3C-SiC in F-43m, I on C's site, charge +1, no free-carrier scattering, 1e20 defects/cm³ | PBEsol (partly with r²SCAN force constants) + T-matrix and Boltzmann transport (remark: the same calculation in r2SCAN missed its lab check on dopants that give free carriers; from a small supercell, whose images affect the defect strongly) | mode-averaged phonon scattering rate at 2 THz due solely to defect-induced mass disorder: 1.8 ns⁻¹ | mode-averaged phonon scattering rate at 3 THz due solely to defect-induced mass disorder: 16 ns⁻¹ | mode-averaged phonon scattering rate at 4 THz due solely to defect-induced mass disorder: 170 ns⁻¹ | mode-averaged phonon scattering rate at 6 THz due solely to defect-induced mass disorder: 190 ns⁻¹ | mode-averaged phonon scattering rate at 8 THz due solely to defect-induced mass disorder: 74 ns⁻¹ | mode-averaged phonon scattering rate at 12 THz due solely to defect-induced mass disorder: 88 ns⁻¹
monoclinic hafnia, As at the O position, 1×10²⁰ cm⁻³ defects of net charge +1, arsenic displaced on relaxation to a quasi-interstitial position by the empty threefold oxygen site, scattering by free electrons and holes omitted | r²SCAN + T-matrix and Boltzmann transport (remark: this method missed its lab check on dopants that give free carriers; the host's anharmonic force constants fit less well than usual) | mode-averaged phonon scattering rate at 1.5 THz due solely to defect-induced mass disorder: 0.18 ns⁻¹ | mode-averaged phonon scattering rate at 2 THz due solely to defect-induced mass disorder: 0.73 ns⁻¹ | mode-averaged phonon scattering rate at 3 THz due solely to defect-induced mass disorder: 19 ns⁻¹ | mode-averaged phonon scattering rate at 4 THz due solely to defect-induced mass disorder: 14 ns⁻¹ | mode-averaged phonon scattering rate at 6 THz due solely to defect-induced mass disorder: 27 ns⁻¹ | mode-averaged phonon scattering rate at 8 THz due solely to defect-induced mass disorder: 42 ns⁻¹